- wolframite nickel tungstate, at 6 gigapascals: r²SCAN net magnetization 0.33 μB/atom
- ordered Hf₀.₅Zr₀.₅TiAs (Cmcm): r²SCAN E_f -1.06 eV atom⁻¹
- Fe3Al2Ge (P-3m1), on the lattice of Fe3Al2Si: PBEsol+SOC net magnetization 0.15 μB/atom
- Ge1 Hf1 N2 O1 (Cc), under biaxial strain of -1.5% in the (001) plane, other dimensions fixed: ωB97X theoretical lowest direct bandgap 9.405 eV
- L10 MnPd (P4/mmm): r²SCAN E_f -0.52 eV atom⁻¹
- MnNb2O6 (P42/mnm): TASK largest atomic spin magnetic moment 4.576 μ_B
- Bi1 Sb1 Se1 Te2 (C2), at 3 gigapascals: PET-OMAD-S (machine-learned potential) volume per atom 27.4 Å^3/atom
- ordered Hg₀.₂Cd₀.₈S (I4̄): optB88-vdW E_f -0.79 eV atom⁻¹
- Mn2 Nb1 Ni1 O6 (P1): r²SCAN E_f -2.14 eV atom⁻¹
- V2MoO8 (C2/m): SOGGA DOS within ~0.4 eV of EF 0.168 states/eV per atom
- Cd1 Cu2 Hf1 Se4 (P1): SG4 (remark: doubtful: the gap is so narrow that the bands may be inverted) average electron effective mass 0.31 mₑ
- La2Ni3 (Cmce), +2% uniaxial strain along [001], other dimensions held: PBEsol DOS within ~0.2 eV of EF 0.852 states/eV per atom, ΔE vs. the undeformed cell 2.272 meV atom⁻¹, tension-positive uniaxial stress 2.135 GPa